First-principles data

With r²SCAN, we obtain for HfO2:(Y,Ta) in the polar Pca2₁ phase, on 6.25% and 6.25% of cation sites respectively (uniform switching with polar-spacer interchange, (001) film, ε_biax = +2%, one quasirandom Hf28Y2Ta2O64 cell) (remark: the same calculation in r2SCAN+rVV10 missed its lab check; real films switch at far lower fields) an E_c,int from the path's maximum slope, forward direction of 22.5 MV/cm and an ideal coercive field from the steepest point of the switching energy profile, backward of 25.9 MV/cm.
Calculations on the splitting of surface-bound AlH(CH3)2 into surface-bound Al(CH3)2 and H on the Al/Co-terminated (110) face of CoAl already carrying 3.3 CH2CHCH2 adsorbates per square nanometer (surface cell area 0.91 nm²) with rev-vdW-DF2 (remark: this method puts whole depositions too far uphill) yield a Δ_rE for separately adsorbed species of -0.24 eV.
Calculations on a Zr dopant on a Si site complexed with a Hf dopant on a Si site in alpha-quartz silicon(IV) oxide (charge +1, spin 1/2, about C1 symmetry, nucleus: Hf with 4 O at 1.90 to 2.08 Å, part of the defect, 2.08 Å from the atom with the most spin) with r2SCAN on HSE06 geometries (remark: the isotropic part lacks core polarization) yield an A_iso(¹⁷⁷Hf) of -25.9 MHz and a dipolar ¹⁷⁷Hf hyperfine coupling constant T (A∥ = a_iso + 2T) of 4.33 MHz.
With r²SCAN, we obtain for Li diffusion along the Σ5(310)[001] STGB in fcc Rh (remark: this method missed its lab check; may depend on the cell's width) a total activation energy for diffusion along [001] of 1.95 eV, a total activation energy for diffusion along [1-30] of 1.54 eV, an activation energy in the easiest direction minus the bulk value of -1.92 eV and an activation energy in the easiest direction minus the bulk value, plus the segregation energy of -2.22 eV.